Compound; Case; Method; Wiberg index of the zinc–amine nitrogen bond; Wiberg bond order between Zn and the ligand's alcohol OH; Lowest Zn–OH2 Wiberg bond index; Highest WBI among the Zn–H2O bonds
Zn(C6H15NO3)(H2O)2²⁺ (aq); "distorted octahedral, singlet, ligand bound by 3 alcohol OH and 1 amine N, protonated at coordinated alcohol O ×3; ligand, in any protonation state: triethanolamine"; ωB97M-V/SMD//B3LYP-D4 with no outer waters; 0.14; 0.10; 0.11; 0.13